Computed values

Compound  Symmetry  Functional  Theoretical density [g/cc]  experiment
monoclinic TiWO4  P2/m  r²SCAN+U  7.41  -
orthorhombic BaCuSb3  Cmcm  r²SCAN+rVV10  6.78  -
tetragonal KSb4F13  I4/m  r²SCAN+rVV10  4.70  KSb4F13 (I-4): density = 4.32 g/cm³ (measured density)
NiCu  Pmmn  r2SCAN  9.29  -
tetragonal BiU2N2  I4/mmm  r2SCAN  12.1  -
tetragonal Sr2RhGa7  P-4m2  r2SCAN  6.29  -
orthorhombic Bi2ZrS5  Cmcm  r²SCAN+rVV10  4.93  -
orthorhombic V6WAl  Amm2  r2SCAN  7.79  -